First-principles data

When Zr2Ir3Ga2 in R-3m is calculated with optB88-vdW (remark: doubtful: it includes the strain energy of another functional's geometry), the heat of formation is -0.71 eV atom⁻¹. When Mg4S2SeTe in I-42m, no. 121 is calculated with vdW-DF3-opt2, the heat of formation is -1.30 eV atom⁻¹.